C (space group Fd-3m), Se on C's site / r²SCAN with HSE06 band edges (remark: an unsure finite-size correction; the host's gap may be too narrow) / ε(+2/+1) − Ev 2.85 eV / Ec − ε(+2/+1) 2.44 eV
wurtzite AlN with Si on 2.08% of the cation sites and C on 2.08% of the anion sites, stress-free, one quasi-random Al47SiCN47 cell / HSE06 (remark: this method missed its lab check) / computed bandgap (counting any defect levels) 5.11 eV